Calculated properties

crystal & system & theory & remark & ¹⁷O quadrupolar coupling constant C_Q [MHz] \\
\hline
reduced-density amorphous InGaZnO4 (ρ = 5.53 g cm⁻³) & O atom (bonded to 1 In, 1 Ga and 1 Zn at 1.87 to 2.05 Å), non-defective cell, melt-quench realization 1 & r²SCAN with semicore states & such values missed their lab check; a learned potential made the glass & -2.30 \\